DFT-r2SCAN predicts that Sc substituting for Ag in chalcopyrite AgGaS2 [I-42d] (1 in 16) has a substitution energy E$_{sub}$ of -0.7 eV.
DFT-r2SCAN predicts that tantalum incorporated on the zirconium sublattice in orthorhombic MgZrNi$_2$Bi$_2$ [Fdd2] (1/4 substitution) has a substitution energy E$_{sub}$ of 2.2 eV.
optB88-vdW predicts that sulfur incorporated on the phosphorus sublattice in monoclinic BaAs$_2$P [C2/m] (1/8 substitution) (remark: doubtful: it includes the strain energy of another functional's geometry) has a substitution energy E$_{sub}$ of 0.4 eV.
DFT-PBEsol gives nickel incorporated on the zinc sublattice in tetragonal La$_2$FeZnC [P4/mmm] (1/6 substitution) a substitution energy E$_{sub}$ of 0.5 eV.
DFT-HSE06 gives In substituting for Si in Ta2Si [I4/mcm] (1 in 8) (remark: doubtful: it includes the strain energy of another functional's geometry) a substitution energy E$_{sub}$ of 3.5 eV.
r²SCAN+rVV10 gives boron incorporated on the carbon sublattice in hexagonal MoMnGaC [P6$_3$mc] (1/8 substitution) (remark: doubtful: it includes the strain energy of another functional's geometry) a substitution energy E$_{sub}$ of -0.4 eV.
PET-OMat-S (machine-learned potential) predicts that S substituting for Cl in Rb2ZrClBr5 [I4mm] (1 in 4) (remark: doubtful: the cell's symmetry or starting geometry may have kept it from a lower structure) has a substitution energy E$_{sub}$ of 2.6 eV.
MS-PBEl gives bismuth incorporated on the antimony sublattice in trigonal Pd$_2$SbTe$_3$ [P-3] (1/6 substitution) (remark: doubtful: it includes the strain energy of another functional's geometry) a substitution energy E$_{sub}$ of 0.1 eV.
DFT (LDA) gives antimony incorporated on the tin sublattice in hexagonal Cu$_3$Sn$_2$Bi [P6$_3$/mmc] (1/12 substitution) (remark: doubtful: it includes the strain energy of another functional's geometry) a substitution energy E$_{sub}$ of 0.0 eV.
SCAN+rVV10 predicts that Se replacing Ni in 2H-BaNiO3 (substitution level 1/6) (remark: doubtful: it includes the strain energy of another functional's geometry) has a substitution energy E$_{sub}$ of 1.1 eV.
DFT (LDA) gives Sb substituting for Cd in Na6CdGe2 [C2/m] (1 in 4) (remark: doubtful: it includes the strain energy of another functional's geometry) a substitution energy E$_{sub}$ of 0.2 eV.
DFT-r2SCAN gives ruthenium incorporated on the niobium sublattice in A15 Nb$_3$Al [Pm-3n] (1/24 substitution) a substitution energy E$_{sub}$ of -0.8 eV.
DFT (LDA) gives Ge substituting for Zn in zinc-blende ZnS [F-43m] (1 in 16) (remark: doubtful: it includes the strain energy of another functional's geometry) a substitution energy E$_{sub}$ of 2.3 eV.
rVV10 gives phosphorus incorporated on the tellurium sublattice (site 3 of 3) in monoclinic ZrTe$_3$ [P2$_1$/m] (1/24 substitution) a substitution energy E$_{sub}$ of 1.4 eV.
SG4 predicts that Sn substituting for Al (site 3 of 3) in Ca2Ag4Al5 [Fmmm] (1 in 15) (remark: doubtful: it includes the strain energy of another functional's geometry) has a substitution energy E$_{sub}$ of 0.0 eV.
MACE-MPA-0 (machine-learned potential) predicts that gold incorporated on the copper sublattice (6-fold site) in rhombohedral Ni$_3$Cu$_3$S$_8$ [R-3m] (1/6 substitution) has a substitution energy E$_{sub}$ of 0.7 eV.
r²SCAN+SOC gives Sr substituting for Ba in BaCa2Au2 [Cmc21] (1 in 6) (remark: doubtful: it includes the strain energy of another functional's geometry) a substitution energy E$_{sub}$ of 0.0 eV.
DFT-r2SCAN gives Zr substituting for Ta in α-Ta2C [P-3m1] (1 in 18) a substitution energy E$_{sub}$ of 0.2 eV.
TM predicts that sulfur incorporated on the selenium sublattice in tetragonal LaPd$_4$Se$_2$ [P4$_2$/mnm] (1/8 substitution) (remark: doubtful: it includes the strain energy of another functional's geometry) has a substitution energy E$_{sub}$ of -0.1 eV.
PET-OMat-S+D3(BJ) (machine-learned potential) gives bromine incorporated on the tellurium sublattice in rhombohedral Sb$_2$Se$_2$Te [R-3m] (1/7 substitution) a substitution energy E$_{sub}$ of -0.9 eV.
DFT-PBEsol predicts that Ca substituting for Ti in NiAs-type TiSe [P63/mmc] (1 in 18) has a substitution energy E$_{sub}$ of 0.2 eV.
MS-PBEl predicts that bismuth incorporated on the tellurium sublattice in stannite-type Cu$_2$ZnSiTe$_4$ (1/16 substitution) (remark: doubtful: it includes the strain energy of another functional's geometry) has a substitution energy E$_{sub}$ of 1.2 eV.
r²SCAN+D3(BJ)-ATM gives V substituting for Sn in Au5Sn [R32] (1 in 4) (remark: doubtful) a substitution energy E$_{sub}$ of 0.1 eV.
r²SCAN-L gives Zn substituting for Cu in Sc2CuSi3 [Fmmm] (1 in 6) (remark: doubtful: it includes the strain energy of another functional's geometry) a substitution energy E$_{sub}$ of 0.6 eV.
DFT-r2SCAN predicts that Co substituting for Mn (4-fold site) in LaMn7O12 [Im-3] (1 in 14) has a substitution energy E$_{sub}$ of 2.2 eV.
optB88-vdW predicts that cadmium incorporated on the indium sublattice in cubic MgAuIn [F-43m] (1/16 substitution) (remark: doubtful: it includes the strain energy of another functional's geometry) has a substitution energy E$_{sub}$ of 0.2 eV.
r²SCAN+SOC gives tin incorporated on the silicon sublattice (next to 1 Mo, 5 Pt and 2 Si) in orthorhombic MoPt$_2$Si$_3$ [Pmc2$_1$] (1/12 substitution) a substitution energy E$_{sub}$ of 1.1 eV.
DFT-r2SCAN gives Rh substituting for W in wolframite-type MgWO4 [P2/c] (1 in 8) (remark: doubtful: two programs disagree under PBEsol) a substitution energy E$_{sub}$ of 8.3 eV.
DFT-r2SCAN predicts that substitutional palladium in Nb (1/32 substitution) has a substitution energy E$_{sub}$ of -0.7 eV.
r²SCAN+D3(BJ) predicts that bismuth incorporated on the tellurium sublattice in monoclinic Cs$_2$PdSeTe [Cm] (1/7 substitution) (remark: doubtful: it includes the strain energy of another functional's geometry) has a substitution energy E$_{sub}$ of 1.7 eV.
DFT-r2SCAN gives cobalt incorporated on the zinc sublattice (6-fold site) in cubic Ti$_3$Zn$_3$N [Fd-3m] (1/12 substitution) a substitution energy E$_{sub}$ of 0.5 eV.
DFT (LDA) gives sulfur incorporated on the fluorine sublattice (site 1 of 2) in tetragonal Ba$_2$CdSe$_2$F$_2$ [P-4m2] (1/8 substitution) (remark: doubtful: it includes the strain energy of another functional's geometry) a substitution energy E$_{sub}$ of 6.3 eV.